Calculated properties

When a freestanding 0.78-nm-thick (111)-oriented thin film of ruthenium monoaluminide (Pm3̄m) (9-atomic-layer slab, Al termination on both surfaces, ordered N overlayer adsorbed on the upper one at a coverage of 6.5 atoms/nm², 300 K, current ∥ [101̄]) is calculated with DFT-r2SCAN (remark: not checked against measurements; the adsorbed layer is unstable against desorbing as molecules), the conductance per unit width in the ballistic limit is 4.53 G₀/nm, the ballistic conductance per unit area is 0.453 ×10¹⁵ S/m², the conductance per unit cross section relative to bulk in the ballistic limit is 0.333, the bulk-normalized conductivity (CRTA, same τ as bulk) is 0.163 and the G_bal/G_bal,clean along the same crystal direction is 0.915.
We ran DFT-r2SCAN on wurtzite Al0.75Sc0.25N with Mg on 6.25% of the cation sites and compensating vacancies on 2.08% of the N sites (stress-free, one quasi-random Al33Sc12Mg3N47 cell, uniform polarization reversal through the layered hexagonal structure) (remark: not checked against measurements) and found that its ΔEsw (switching barrier) is 99.3 meV per formula unit and its reaction energy of polarization switching, E_final − E_initial, without dopant rearrangement is 9.5 meV per formula unit.
When the gas-phase dissociative ionization e⁻ + GaBr3(OMe2) → GaBr2(OMe2)⁺ + Br + 2 e⁻ is calculated with PBE0-D3(BJ)//ωB97X-D3(BJ) (remark: not checked against measurements), the thermodynamic energy threshold E_thr at 0 K is 10.22 eV.
When a Ga atom (bonded to 4 O; 2.75 Å from the defect) at an O vacancy holding two H (charge 0; as two H on metals; the missing O was bonded to 3 In and 1 Ga; nearest metals Ga at 1.9 Å, In at 2.3 Å, In at 2.3 Å, In at 2.4 Å and In at 3.5 Å) in amorphous In-Ga-Zn oxide (In:Ga:Zn = 5:1:3) is calculated with DFT-r2SCAN (remark: such values missed their lab check; a learned potential made the glass), the ⁷¹Ga C_Q is -9.2 MHz and the quadrupolar asymmetry parameter ηQ is 0.54.
We ran detailed balance with unit sticking on RPBE//rev-vdW-DF2 on NbBr₄/NbSi₂(101̄2) (Si-terminated) (remark: the same calculation in rev-vdW-DF2 missed its lab check on binding energies) and found that its log10 of the thermal desorption rate constant k_des in s⁻¹ at 200 °C is 2.0, its log10 of the thermal desorption rate constant k_des in s⁻¹ at 300 °C is 4.9 and its log10 of the thermal desorption rate constant k_des in s⁻¹ at 400 °C is 6.8.
When the Li-Cu pair (Liᵢ–Cu_Zn) in wurtzite zinc(II) oxide (most stable configuration of each charge state) is calculated with DFT-HSE06 (remark: not checked against measurements), the defect relaxation volume in charge state +1 at EF = E_VBM is 5.6 Å³, the relaxation volume in charge state +1 with the Fermi level at the conduction band minimum is 8.2 Å³, the gradient of formation energy against tensile biaxial strain, (001) plane, charge +1, p-type limit (EF at VBM) is -56 meV/%, the strain derivative of the defect formation energy for uniaxial stress along [100] (tensile strain positive), charge state +1, EF at the VBM, minimum over defect orientations is -36 meV/% and the strain coefficient of the formation energy (tension positive) for uniaxial loading along [100] with free lateral relaxation, most positive over orientations, charge +1, Fermi level at EV is -2 meV/%.
We ran DFT-PBEsol on Gd-doped zinc-blende Al₀.₈₃Sc₀.₁₇N (8.33% of cations replaced) (0 GPa, Al₃₆Sc₈Gd₄N₄₈ quasirandom supercell, single configuration) (remark: not checked against measurements) and found that its relative energy (wurtzite phase = 0) is 80.0 meV per formula unit.
We ran scalar-relativistic CCSD(T) on an isolated Co⁰–Os⁰ atom pair (lowest-energy electronic solution found, vs. two non-interacting atoms) (remark: not checked against measurements) and found that its pair interaction energy at an interatomic distance of 0.35 Å is 7349.1 eV and its pair interaction energy at an interatomic distance of 0.9 Å is 233.0 eV.
When the perovskite compound SrTiO₃ ((111) film, +2% epitaxial strain, P1 phase, pseudocubic setting a ≤ b ≤ c) is calculated with DFT (LDA) (remark: not checked against measurements; functionals give different space groups; omits the quantum motion that keeps real SrTiO3 non-polar), the average polar displacement of Ti along a is 0.064 Å, the average polar displacement of Ti along b is 0.046 Å and the site-averaged Ti polar displacement δc is 0.056 Å.
When monoclinic HfO₂, space group P21/c (polar-phase (001) in-plane lattice, ε∥ = -2%, this phase in its lowest-energy epitaxial orientation) is calculated with DFT (LDA) (remark: not checked against measurements), the average clamped static dielectric constant is 16.7, the static κ normal to the film at fixed strain, long axis out-of-plane, 2-fold axis in-plane is 14.2, the mean optical dielectric constant is 5.03, the lowest eigenvalue of the clamped static dielectric tensor is 13.9, the intermediate principal static κ at fixed strain is 17.5 and the largest principal static εr at constant strain is 18.7.
We ran DD-PBE0 on r2SCAN+rVV10 geometries on Zr-doped rutile TiO₂ (2 Zr replacing Ti in 8 formula units) (one quasirandom arrangement, vanishing stress tensor, sp. gr. P1) (remark: not checked against measurements) and found that its calculated electronic band gap is 3.48 eV.
We ran LAK on r2SCAN geometries on an H atom (of a hydroxyl; nearest O at 0.979 and 2.01 Å; its O has Ga at 1.97 Å (which has 4 O), Zn at 1.98 Å (4 O)) at interstitial H (charge +1; as a hydroxyl; nearest metals Zn at 2.3 Å, Ga at 2.4 Å, Ga at 2.8 Å, Zn at 3.0 Å and Zn at 3.1 Å) in amorphous Ga-Zn oxide (Ga:Zn = 1:2) (remark: such values missed their lab check, which had only other elements; a learned potential made the glass; includes a lasting rearrangement of the glass) and found that its ²H QCC (C_Q) is 0.256 MHz and its quadrupolar asymmetry parameter ηQ is 0.10.
We ran HSE06 on r2SCAN geometries on an O atom (neighbours Ga at 1.88 Å (which has 5 O), Zn at 1.88 Å (3 O), In at 2.13 Å (5 O); 2.53 Å from the defect) at an O vacancy holding two H (charge +1; as two H on metals; the missing O was bonded to 2 Ga and 2 Zn; nearest metals Ga at 1.8 Å, Zn at 2.1 Å, Ga at 2.7 Å, Zn at 3.0 Å and Zn at 3.6 Å) in amorphous InGaZnO4 of low density (5.24 g/cm³) (remark: a learned potential made the glass; the structure isn't a minimum in HSE06; this form is never the stable one in HSE06) and found that its one-third of the trace of the ¹⁷O hyperfine tensor is -31.0 MHz, its ¹⁷O HFC tensor principal value of least magnitude is 0.0 MHz, its principal ¹⁷O hyperfine coupling constant of intermediate magnitude is 1.0 MHz and its principal value of A(¹⁷O) with the largest magnitude is -95.0 MHz.
We ran r2SCAN+rVV10 on rev-vdW-DF2 geometries on an ordered monolayer of the phosphonic acid C8H19O3P (R-PO(OH)2 → RPO3H* + ½ H2, R = octyl) on Co(0001) (clean surface) (coverage 4.76 molecules nm⁻², 1 per surface cell) (remark: not checked against measurements) and found that its SAM formation energy per molecule vs the unfunctionalized surface and gas-phase precursor (negative if exothermic) is -2.48 eV and its WF of the uncoated surface is 5.12 eV.
We ran HISS on the vacancy-Sn pair (V_N–Sn_Ga) in wurtzite gallium(III) nitride (μ_tot(q = +1) = 1 μB, μ_tot(q = 0) = 0 μB) and found that its configuration-coordinate difference ΔQ between the q = +1 and q = 0 equilibrium geometries is 6.23 amu^½ Å and its largest atomic displacement between the +1 and 0 charge states is 0.45 Å.
We ran HSE06 at r2SCAN's lattice on the Mg-Al pair (Mg_Si–Al_Si) in low quartz (silicon dioxide) (charge -1, C1 symmetry, local vibrational mode: the only one, an asymmetric O-O-Si stretch, in a phonon gap) (remark: its lab check passed, but had no case like this; may lie within the host's longitudinal optical band) and found that its harmonic wavenumber is 980 1/cm.
We ran r2SCAN+rVV10//rev-vdW-DF2 on the Langmuir–Hinshelwood step H₂* + O* → OH* + H* on the (0001) surface of Ru precovered with 7.9 O per nm² (1.02 nm² surface supercell) (remark: not checked against measurements) and found that its energy of reaction with all species adsorbed separately is -0.25 eV.
When N at an interstitial site in diamond cubic elemental silicon (defect charge +1, point group C2v) is calculated with PBEsol at r2SCAN's lattice, the smallest bond length r(N–Si) at the defect centre (64-site cell, one-point Brillouin-zone sampling) is 1.712 Å.
When one iridium atom on an unsupported 1H-MoS₂ monolayer with two neighbouring sulfur vacancies on the upper side is calculated with rev-vdW-DF2 on r2SCAN+rVV10 geometries (remark: the same calculation in r2SCAN+rVV10 missed its lab check; the highest hop lies on one face, not in the crossing), the ETS − E_free atom for penetration through the sheet is -2.44 eV and the transition-state energy for passing through the sheet, relative to an adatom on the pristine sheet is 1.02 eV.
We ran rev-vdW-DF2 on H₂/C54-TiSi₂(001), clean surface (adsorbed as the whole molecule, 0.64 per square nanometre) (remark: the thin slab distorts; the surface is metastable, as it has a lower form) and found that its shortest H-Ti bond length between adsorbate and surface is 2.04 Å.
When the gas-phase dissociative ionization e⁻ + Ta(NtBu)H → Ta(NtBu)⁺ + H + 2 e⁻ is calculated with B2GP-PLYP-D3(BJ)//ωB97X-D3(BJ) (remark: not checked against measurements; a ground state's spin is unsure; lacks the spin-orbit correction), the thermodynamic energy threshold E_thr at 0 K is 9.22 eV.
When HF₂⁻ attack on a Si(CH₃)(OH)₂-NHSiH₃ cluster representing SiCN with Si–N bond rupture in aqueous medium (3 additional explicit H₂O, etchant at 1 mol L⁻¹, associative reaction path) is calculated with ωB97M-V/C-PCM//B3LYP-D4 (remark: this method missed its lab check), the free energy of the pre-reaction complex with respect to the isolated reactants at 25 °C is 17.0 kJ mol⁻¹, the ΔG_TS1 relative to the sum of the isolated reactants (Si–F bond making, T = 25 °C) is 75.9 kJ mol⁻¹, the relative Gibbs energy of the intermediate adduct (25 °C, separated reactants taken as zero) is 18.9 kJ mol⁻¹ and the relative Gibbs energy of the post-reaction complex (25 °C, separated reactants as zero) is -21.3 kJ mol⁻¹.
We ran PBE0-D3(BJ) on r2SCAN+rVV10 geometries on the reaction Si-Si + HF → Si-F + H-Si of one molecule with one Si-Si bond in amorphous SiOₓ with x = 1.75 (modelled as Si40O70) (at one 2.35 Å bond picked for a low product, with the attacked Si bonded to 3 O and 1 Si, and the leaving Si to 3 O and 1 Si at angles of 106°, 111° and 113° to the bond) (remark: the same calculation in r2SCAN+rVV10 missed its lab check on reaction energies; the glass is a bond-switching model) and found that its E(product) − E(empty glass) − E(free molecule) is -1.74 eV.
When the vacancy-Si pair (V_N–Si_Al) in wurtzite aluminium nitride (most stable configuration of each charge state) is calculated with DFT-HSE06 (remark: its two charges lie on unlike sites or axes; not checked against measurements), the (+/0) donor level above the valence band is 3.74 eV, the pressure coefficient of ε(+1/0) − EV is 2 meV/GPa and the d[EC − ε(+1/0)]/dP is 42 meV/GPa.
When an isolated pair of neutral Ne and Cs atoms (lowest electronic state found, relative to the separate atoms) is calculated with scalar-relativistic MP2 (remark: not checked against measurements), the pair interaction energy at an interatomic distance of 3.25 Å is 0.066 eV.
We ran DFT-r2SCAN on wurtzite AlN:C,O (2.08% C and 2.08% O on an anion-site basis) (Al₄₈CN₄₆O supercell, zero stress) (remark: not checked against measurements) and found that its lattice constant a is 3.113 Å and its c-axis lattice parameter is 4.983 Å.
We ran r2SCAN+rVV10 on wurtzite Al0.75Sc0.25N with Ca on 2.08% of the cation sites and Hf on 2.08% of the cation sites (stress-free, one quasi-random Al34Sc12HfCaN48 cell) and found that its mean Z*⊥(Hf), perpendicular to c is 3.68 e, its mean Born effective charge of hafnium parallel to the c axis is 4.25 e, its mean Z*⊥(N), perpendicular to c is -2.72 e and its mean Born effective charge of nitrogen parallel to the c axis is -2.88 e.
When HCl adsorption on chlorinated rutile-phase TiO₂(110) (2.6 Cl_t and 2.6 Cl_br per nm²) (adsorbed as the whole molecule, 0.87 per square nanometre) is calculated with r2SCAN+rVV10, the shortest Cl-Ti bond length between adsorbate and surface is 2.61 Å, the minimum H···Cl distance of the Cl–H···Cl hydrogen bonds donated by the adsorbate is 1.81 Å and the largest adsorption-induced change in Cl-H bond length is 0.103 Å.
We ran LAK on r2SCAN geometries on a Zn atom (bonded to 4 O; 2.50 Å from the defect) at interstitial H (charge -1; as a hydroxyl; nearest metals Ga at 2.4 Å, Zn at 2.5 Å, Zn at 2.5 Å, Zn at 2.6 Å and Zn at 3.0 Å) in non-crystalline Ga-Zn oxide of metal composition Ga:Zn = 1:5 (remark: such values missed their lab check; a learned potential made the glass; it may ionize in a larger cell; metals trap two of the electrons, and in HSE06 such forms are almost never as stable as charge +1; includes a lasting rearrangement of the glass) and found that its ⁶⁷Zn quadrupole coupling constant (C_Q) is -15.2 MHz.
We ran DFT-HSE06 on an N vacancy near the interface of pseudomorphic Al₀.₂₅Ga₀.₇₅N on GaN(0001) (1.6 Å into the Al0.25Ga0.75N from interface 2, the N face, (000-1), of GaN against Al0.25Ga0.75N, at a site bonded to 1 Al + 3 Ga) (remark: one site in one model; shallow levels aren't counted) and found that its stable charge state at the VBM of GaN is 3 e and its favored charge state under n-type-limit conditions, EF = EC of GaN is 0.00 e.
When hydrolytic cleavage of the silicon–oxygen bond of the SiO₂ model compound Si(OSiH₃)(OH)₂-OSiH₃ by H2O in an aqueous medium (pure water, 3 explicit water molecules added, via the associative pathway) is calculated with DLPNO-CCSD(T)/CBS//B3LYP-D4 plus ωB97M-V/SMD solvation (remark: this method missed its lab check), the overall free-energy barrier ΔG‡ (25 °C, largest climb from the reactants or any earlier minimum) is 99.4 kJ mol⁻¹ and the log10(k_Eyring/s⁻¹) per bond at 25 °C in pure water is -4.6.
When an additional calcium atom in an a-C:H matrix with 36 atomic percent hydrogen (in charge state +1, EF = (E_VBM + E_CBM)/2, averaged over the most favourable site per cell) is calculated with HSE06 on r2SCAN geometries (remark: not checked against measurements; the glass is a bond-switching model; the glass settled further in some cells; charge or spin leaves the guest in some cells), the solution energy relative to a free Ca atom is -1.13 eV.